Calculated properties

Calculations on Hf3Si5C8 (P3m1) with DFT-PBEsol yield a directionally averaged hole effective mass (harmonic mean) of 0.344 m_0.